According to r2SCAN meta-GGA, Ge at the (11-21)[1-100] symmetric tilt grain boundary in hcp Ru (substituting for Ru 0.7 Å from the boundary plane, one solute atom per 0.84 nm²) (remark: this method missed its lab check) has a dopant or impurity segregation energy, bulk Ru substitutional site as zero (negative if trapped) of -0.72 eV. According to harmonic transition-state theory on r2SCAN+rVV10//rev-vdW-DF2, the reaction Al(EtCp)(CH3)* → Al(CH3)* + (EtCp)* on Al-terminated Ni2Al3(10-11) (remark: the same calculation in rev-vdW-DF2 missed its lab check on barriers) has a log₁₀(k_−1/s⁻¹), reverse step, per site with θ = 1 for each reacting adsorbate, T = 300 °C of 1.9. At the RPBE level, a single In adatom at a type-A step edge (square microfacet) of Cu(111) (remark: the same calculation in r2SCAN+rVV10 missed its lab check on metal adatoms) shows an adatom binding energy at the foot of the step, relative to the free atom (negative if bound) of -2.554 eV. According to HSE06 hybrid DFT, the point defect Fe_Al in GaAlSb2 [No. 115] (chemically ordered alloy) (remark: this method missed its lab check) has a highest stable charge state of 0.00 e and a lowest charge state that is stable of -1 e. According to LAK on r2SCAN geometries, an O atom (neighbours Zn at 1.89 Å (which has 4 O), Zn at 1.92 Å (4 O), Zn at 2.00 Å (4 O), Zn at 2.13 Å (3 O); 3.31 Å from the defect) at an O vacancy (charge 0; the missing O was bonded to 1 Ga and 2 Zn; nearest metals Zn at 1.6 Å, Zn at 1.6 Å, Ga at 1.6 Å, Zn at 3.3 Å and Zn at 3.4 Å) in amorphous Ga-Zn mixed oxide with a molar Ga-to-Zn ratio of 1:2 (remark: such values missed their lab check; a learned potential made the glass; the sign means little, as η is near 1) has a ¹⁷O C_Q of -1.23 MHz and an electric-field-gradient (EFG) asymmetry η of 0.84. According to r2SCAN meta-GGA, an O atom (bonded to 2 In and 2 Ga; 2.67 Å from the defect) at interstitial H (charge -1; as a hydroxyl; nearest metals In at 2.6 Å, In at 2.6 Å, Ga at 2.7 Å, Ga at 2.8 Å and Ga at 3.0 Å) in a-In–Ga–Zn–O with cation ratio In:Ga:Zn = 1:2:1 (remark: not checked against measurements; a learned potential made the glass; metals trap two of the electrons, and in HSE06 such forms are almost never as stable as charge +1; includes a lasting rearrangement of the glass; without the cell's charged background, about 0.2 eV higher per unit of positive charge; with the core hole its sign may differ) has an O 1s BE shift (initial state only) vs. mean O BE of the defect-free film of 0.25 eV and an initial-state O 1s core-level shift (CLS) from the same atom's binding energy in the pristine structure of -0.10 eV. According to harmonic transition-state theory on optB88-vdW//rev-vdW-DF2, SiHCl3(ads) → SiCl3(ads) + H(ads) on Ni-terminated δ-Ni2Si(100) (axes b < a < c), Si-precovered at 13.4 nm⁻² (in-plane cell area 1.05 nm²) (remark: the same calculation in rev-vdW-DF2 missed its lab check on clean surfaces' barriers; the surface itself rearranges) has a log10(k_1/s⁻¹), forward step, T = 200 °C of 5.8, a log10(k_1/s⁻¹), forward step, T = 300 °C of 6.9, a log10(k_1/s⁻¹), forward step, T = 400 °C of 7.6, a log₁₀(k_−1/s⁻¹), reverse step, per site with θ = 1 for each reacting adsorbate, T = 300 °C of -2.9 and a log10 of the reaction probability per incident gas molecule at 300 °C of -4.3. According to DD-r2SCAN, As on Si's site next to S on O's site in alpha-quartz SiO2 [P3221] (in its lowest form at each charge) (remark: not checked against measurements) has a P_min (q = -1, E_F at VBM), lowest principal value of the elastic dipole tensor P_ij (P > 0 for expansion) of 3.1 eV, a median eigenvalue of P_ij for q = -1 and E_F = E_v (positive = lattice expansion) of 6.0 eV and a highest principal component of the elastic dipole tensor, P_max (charge state -1, Fermi level at the valence band maximum, positive for expansion of the host) of 13.2 eV. According to RPBE//rev-vdW-DF2, the formation of solid iridium from Ir(CH2CHCH2)(CO)3(g) and 9 H2O(g) with release of 6 CO2(g) and 23/2 H2(g) (remark: this method missed its lab check, putting depositions too far uphill) has a ΔE_elec of reaction of 2.19 eV, a Gibbs free energy of reaction at 200 °C and 1 bar partial pressure of each gas of -3.33 eV, a Gibbs free energy of reaction at 300 °C and 1 bar partial pressure of each gas of -4.06 eV and a Gibbs free energy of reaction at 400 °C and 1 bar partial pressure of each gas of -4.83 eV. At the r2SCAN+rVV10 level, the etch step (*N)2(*NH)Si(NH2) + HF(g) + H2O(g) → (*N)2SiF(NH2)···*NH2 + H2O(g) (HF adding across the Si-N back bond (to *NH), with H2O as the proton's relay) on amorphous Si3N4 with 4.3 NH2 and 4.3 NH per nm² (at the Si that starts bonded to N at 1.71, N at 1.71, N at 1.81 and N at 1.85 Å, 1.16 nm² cell) (remark: one patch of a glass that a learned potential made; one site of one small amorphous model; the surface is metastable, as it has a lower form) shows a ΔE_ZPE (coadsorption of both molecules, before reaction) of 0.19 eV. According to r2SCAN on r2SCAN+rVV10 geometries, a C atom (in C10H24N3W; bonded to 3 H and N; one of 2 alike) of the adsorbed product of the step O-H* + W(NtBu)2(NMe2)2 → O-W(NtBu)2(NMe2)* + HNMe2 on hydroxylated (-111) surface of monoclinic HfO2 with 2.3 terminal and 2.3 bridging OH groups per nm² (surface concentration Γ = 0.76 nm⁻²) (remark: the product may have lower forms) has a Bader charge on C in the ground state of 0.20 e, a C Bader charge (core-hole state, incl. hole charge) of -0.82 e, a Bader electrons gained by the adsorbate upon core-hole creation (overestimates the charge transfer) of 0.17 and a highest minus lowest initial-state C 1s core-level shift (CLS) among like atoms of 0.27 eV. At the ωB97M-V/C-PCM//B3LYP-D4 level, the process HF + Si(OH)3(OSc(OH)2(H2O)) → Si(OH)4 + ScF(OH)2(H2O) in the aqueous phase (un-ionized molecules at 1 M in pure water, without explicit solvation) (remark: checked against only a few measurements) shows a ΔG of reaction (25 °C) of -39.5 kJ mol⁻¹. At the RPBE//rev-vdW-DF2 level, the reaction 19/7 Mo5Si3(s) + Mo((CH3)3CN)2(N(CH3)2)2(g) → 18/7 MoSi2(s) + Si3N4(s) + 12 MoC(s) + 15 H2(g) (remark: this method missed its lab check, putting depositions too far uphill) shows a ΔE_elec of reaction of 1.77 eV, a Gibbs free energy of reaction at 200 °C and 1 bar partial pressure of each gas of -8.41 eV, a Gibbs free energy of reaction at 300 °C and 1 bar partial pressure of each gas of -9.80 eV and a Gibbs free energy of reaction at 400 °C and 1 bar partial pressure of each gas of -11.25 eV. At the r2SCAN+rVV10 level, the reaction SiCl4(g) → SiCl3* + Cl* (dissociative adsorption; SiCl3 goes to the Ge rest atom and Cl to the Ge adatom) at an adatom and the nearest rest atom (bare Ge and bare Ge) on clean Ge(111)-2×2 with adatoms (1.66 nm² cell) shows a TS distance between the Si and Ge atoms that become bonded of 2.55 angstrom, a TS distance between the Cl and Ge atoms that become bonded of 3.37 angstrom, a R(Si-Cl) in the transition-state geometry, bond broken of 2.18 angstrom and a ν_i(TS), lower bound of 46 cm-1. According to PBE0-D3(BJ)//ωB97X-D3(BJ), the gas-phase ion-pair formation e⁻ + Ni(vtms)(CO)3 → Ni(vtms)(CO)2⁻ + CO⁺ + e⁻ (vtms: vinyltrimethylsilane) (remark: not checked against measurements; the double hybrid and the other functionals disagree) has a thermochemical threshold at 0 K of 14.06 eV. According to r2SCAN+rVV10, SiHMe3 adsorbed on bare wurtzite ZnO(10-10) (coverage 0.75 per nm², reacted: split into SiC3H9 (on O) and H (on Zn), 1 Si-H bond opened) (remark: not checked against measurements; other products may be lower) has an energy of reactive adsorption from the gas phase, negative for exothermic adsorption of -1.79 eV. At the r2SCAN meta-GGA level, C on O's site next to C on O's site in monoclinic ZrO2 [P21/c] (charge 0, on the O site with 4 Zr at 2.15 to 2.27 Å and the O site with 3 Zr at 2.05 to 2.16 Å) (remark: such values missed their lab check, which had only other elements) shows a Zr 3d binding-energy shift from the defect-free crystal in the initial-state approximation (average of 2 atoms 2.1 Å from the defect center) of -1.10 eV, an initial-state Zr 3d core-level binding energy shift relative to the pristine crystal for an atom 2.8 Å from the defect center of 0.16 eV, an initial-state Zr 3d BE shift vs. pristine bulk (one atom at 3.1 Å from the defect center, lower-valued of 2 distinct environments there) of 0.15 eV and a Zr 3d BE(defective) − BE(pristine), initial state only, single atom, higher-valued of 2 kinds of site at 3.1 Å from the defect centre of 0.32 eV. According to PBEsol on rescaled r2SCAN geometries, the point defect Ar_i in ZrSi2 [No. 63] (Ar kicks one Si atom off its site and occupies it, Ar pressure of 1 bar, assuming no compound formation) (remark: not checked against measurements) has a log10 of the argon solubility (atoms per host atom) at 100 °C of -116.7, a log10 of the argon solubility (atoms per host atom) at 400 °C of -67.6 and a log10 of the argon solubility (atoms per host atom) at 800 °C of -44.9. According to PBE0-D3(BJ)//ωB97X-D3(BJ) (ωB97X-V for some structures), the gas-phase ligand exchange Mo((CH3)3CN)2(N(CH3)2)2 + AlH3 → MoH((CH3)3CN)2(N(CH3)2) + AlH2(N(CH3)2) (remark: not checked against measurements) has an enthalpy of the singlet transition state for step 2 of 2 relative to the separated reactants at 298 K of -115.6 kJ mol⁻¹. According to r2SCAN+rVV10, an NbOI2-type monolayer of NbOClBr (Cl and Br on alternate bridges, with the metals paired across Cl) (uniform polarization reversal at fixed lattice, s is the path length over all atoms) (remark: not checked against measurements) has a metal polar displacement along the M–O chain axis at s = 0.04 Å of 0.11 angstrom, a metal polar displacement along the M–O chain axis at s = 0.09 Å of 0.08 angstrom, a metal polar displacement along the M–O chain axis at s = 0.14 Å of 0.05 angstrom, a metal polar displacement along the M–O chain axis at s = 0.2 Å of 0.01 angstrom and a metal polar displacement along the M–O chain axis at s = 0.25 Å of 0.00 angstrom. At the r2SCAN-D4 on a saddle from the learned potential OrbMol-v2 level, the abstraction reaction AlH(CH3)2 + F → Al(CH3)2 + HF in the gas phase (remark: not checked against measurements; DFT didn't confirm this saddle) shows a doublet transition-state energy without ZPE, relative to the free reactants of -251.8 kJ mol⁻¹. According to optB86b-vdW on r2SCAN geometries, the point defect Nb_i in MoSi2 [No. 139] (remark: not checked against measurements; may not be converged with the cell's size; it pushes an atom of Mo off its site) has a heat of solution of Nb from bulk niobium of 6.72 eV. At the HSE06 hybrid DFT level, Ge on Ga's site with added H near the interface of Al2O3 on GaN(0001) (3.5 Å into the GaN from interface 1, the Ga face, (0001), of GaN against Al2O3) (remark: one site in one model; one charge is only metastable; the passivant doesn't stay bonded at the defect; its depth differs with its charge; this method missed its lab check) shows a +2/+1 CTL relative to the GaN VBM of 4.38 eV. At the ωB97M-V/SMD//B3LYP-D4 level, germanium-silicon bond oxidation by an aqueous etchant of H2O2 plus HCl in the Ge(SiH3)2(OH)-SiH3 cluster used to model SiGe (extra explicit H2O: 3, etchant: 1 M and preassociated, oxidation: multistep) (remark: this method missed its lab check) shows a complexation free energy at 25 °C (reactant complex minus separated reactants) of 7.4 kJ mol⁻¹, a relative Gibbs energy of TS1 (Si-O bond forming and H transfer, 25 °C, separated reactants taken as zero) of 73.4 kJ mol⁻¹, a Gibbs free energy change from the isolated reactants to the first intermediate, in which the bond remains intact, at 25 °C of 61.9 kJ mol⁻¹, a free energy of the second transition state (Ge–Si bond breaking) relative to the isolated reactants at 25 °C of 81.9 kJ mol⁻¹, a Gibbs energy of the second reaction intermediate referenced to the infinitely separated reactants (after bond scission, with no group in its place, 25 °C) of 40.7 kJ mol⁻¹ and a Gibbs energy of the third transition state relative to the separated reactants (Ge-O forms, O-O breaks and 2 H transfers, 25 °C) of 81.6 kJ/mol. At the TASK on r2SCAN geometries level, the F-43m GaSb host with carbon incorporated at 1.56% of the antimony lattice positions (2.7×10²⁰ cm⁻³) (ordered neutral dopants, r2SCAN+rVV10 lattice parameters of the pristine host, spin-orbit coupling neglected) (remark: the same calculation in HSE06 missed its lab check) shows a blue shift of the absorption edge of 0.194 eV, an optical effective mass of holes m*_opt of 0.300 mₑ and a bare free-carrier plasmon energy of 1.12 eV. According to HSE06 on r2SCAN geometries, an O atom (bonded to 3 In and 1 Zn at 2.00 to 2.32 Å) in a-In–Ga–Zn–O with cation ratio In:Ga:Zn = 5:1:3 (quenched, defect-free, sample ID 6) (remark: such values missed their lab check; a learned potential made the glass) has a ¹⁷O C_Q of 2.05 MHz. At the GGA-PBEsol level, a single Mn adatom on Mo(110) under 3% of biaxial compression (remark: the same calculation in r2SCAN+rVV10 missed its lab check on metal adatoms) shows an atomic adsorption energy with respect to the isolated atom (negative means binding) of -3.711 eV. According to LAK on r2SCAN geometries, an O atom (bonded to 2 In, 1 Ga and 1 Zn; 2.68 Å from the defect) at an O vacancy (charge 0; the missing O was bonded to 1 In and 2 Ga; nearest metals In at 1.2 Å, Ga at 1.6 Å, Ga at 3.2 Å, Ga at 3.3 Å and Ga at 3.4 Å) in a-In–Ga–Zn–O with cation ratio In:Ga:Zn = 1:4:1 (remark: such values missed their lab check; a learned potential made the glass; includes a lasting rearrangement of the glass) has a ¹⁷O C_Q of -2.71 MHz. According to PBEsol ΔSCF on HSE06 geometries, a Ge atom (bonded to 2 Ge at 2.46 Å and 1 Si at 2.46 Å; 2.0 Å from the defect's centre; 6.5 Å into the Si0.5Ge0.5 from the interface) at a Ge vacancy (charge -1; spin moment 1 μB; 7.8 Å into the Si0.5Ge0.5 from the interface) in a stack of pseudomorphic Si0.5Ge0.5/Si(001) (remark: atoms' shifts narrowly missed their lab check; one small model of the interface; the mean of any spin-split line) has a XPS binding-energy shift of Ge 2p from the same atom's defect-free value of -0.69 eV. At the r2SCAN+rVV10 level, W(CO)6 on pristine rutile-type SnO2(110) (adsorbed without dissociation, 0.78/nm²) (remark: not checked against measurements; depends on the slab's thickness) shows an E_ads (negative for stable adsorption) of -1.16 eV. According to LAK ΔSCF on r2SCAN geometries, an O atom (neighbours Ga at 1.83 Å (which has 4 O), Ga at 1.90 Å (4 O), Ga at 2.12 Å (4 O); 2.57 Å from the defect) at interstitial H (charge -1; as H on metal; nearest metals Ga at 1.5 Å, Zn at 2.1 Å, Ga at 2.7 Å, Zn at 2.9 Å and Ga at 3.1 Å) in amorphous Ga-Zn oxide (Ga:Zn = 1:1) (remark: not checked against measurements; a learned potential made the glass; usually not the lowest form at this charge; includes a lasting rearrangement of the glass; without the cell's charged background, about 0.2 eV higher per unit of positive charge) has a ΔBE(O 1s) relative to the O mean in the defect-free film of 0.26 eV. According to rev-vdW-DF2, the band of the skeletal bend at CH bonded to two C and Ru (mixed with the skeletal bend at Ru bonded to five C and two Si; bend of CH bonded to two C and Ru; the higher in wavenumber of 2 such; one mode per cell) at the reacting site after the step Si-H* + Ru(EtCp)(dmpd) → Si-Ru(EtCp)* + Hdmpd (dmpd = 2,4-dimethylpentadienyl) on Si(100)-(2×1), with one H on each dimer atom (1.2 nm² cell) (remark: the product may have lower forms) has a band position (harmonic approximation) of 804 cm-1.